Simulation summary

According to DFT (LDA), Pt3Al7 in Im-3m (-3% biaxial strain in the (110) plane, other dimensions held) has an average nearest-neighbor distance of 2.477 Å, a shortest Pt–neighbor distance in the first coordination shell of 2.464 Å and a longest Pt bond length in the first coordination shell of 2.722 Å. At the DFT (PBE) level, Ho5Co21B4 in P6/mmm shows an E_f of -0.27 eV per atom. According to DFT (PBE), a sheet of InI (+1% uniaxial strain in its plane, at right angles to a shortest lattice vector, other dimensions held) (remark: doubtful) has a directional harmonic mean hole mass ⟨1/mh*⟩⁻¹ of 0.285 m0. At the PBE+D3 level, Ge2CO2 in I-4m2 shows a directional harmonic mean hole mass ⟨1/mh*⟩⁻¹ of 0.681 m0, a Voigt–Reuss–Hill shear modulus of 53.64 GPa, a Young's modulus E in the Hill approximation of 130.4 GPa, a C11 of 311.4 GPa and a C12 of -0.12 GPa. At the DFT (PBE) level, SnGeSi2O8 in C2 (-1% biaxial strain in the (010) plane) shows a strain energy per atom of 0.674 meV/atom and an average in-plane stress (tensile positive) of -0.391 GPa. According to PBE0@PBE, Mg4PBr5 in P-62m has a calculated Eg^dir of 3.685 eV. At the hybrid DFT (HSE06) level, LiLaHfTiO6 in F-43m (at 5 GPa) shows a calculated Eg^dir of 3.936 eV. At the r2SCAN+D3(BJ) level, zinc-blende GaN (at 4.5 GPa) shows a calculated energy band gap of 2.34 eV. In the lab, GaN (zincblende, F-43m) at ambient pressure shows a band gap of 3.23 eV (298 K). At the DFT (PBE) level, a nanosheet of HfZrSn4S12 (+1% uniaxial strain along a shortest lattice vector) shows an electron affinity of 5.66 eV. According to PET-OMAD-S (machine-learned potential), IrCu2 in P-3m1 has a B0 of 212 GPa. According to DFT (PBEsol), InAl2P2As in P3m1 has an E_f of -0.40 eV per atom. According to DFT (PBE), Cr2B2C in Cmcm has an E_f of -0.10 eV per atom. According to DFT (PBEsol), scheelite-type CaSeO4 (on the lattice of CaMoO4) has a lowest Γ-point phonon frequency excluding acoustic modes (imaginary reported as negative) of 144.0 cm^-1. At the EAM (force field) level, CsCl-type TiAl shows an average volume per atom of 17.9 Å^3/atom. At the DFT (r2SCAN) level, WZrSiGe in Pmm2 shows a ρ_calc of 9.195 g/cm3, an average nearest-neighbor distance of 2.559 Å, a unit-cell parameter a of 3.516 Å, a b-axis lattice constant of 7.825 Å, a unit-cell parameter c of 4.933 Å and an average Zr-site bond length (12 nearest neighbors) of 2.975 Å. At the DFT (PBEsol) level, Fe2Co3PtNi2 in Pmmm shows a density of states within about 0.2 eV of the Fermi energy of 0.808 states/eV per atom, a degree of spin polarisation around EF of -52.41 % and a highest spin moment of any atom of 2.809 Bohr magnetons.